Calculated properties

hybrid DFT (HSE06) run on rock-salt MgO, Li replacing Mg adjacent to Al replacing Mg (Li_Mg–Al_Mg), lowest formation energy configuration for each q (remark: the supercell may bias an open shell's anisotropy; a charge isn't stable at this strain; not checked against measurements) finished: formation energy relative to the unstrained crystal at -2% biaxial strain in the (001) plane, most stable orientation, defect charge +1, Fermi energy at the valence band edge = -104 meV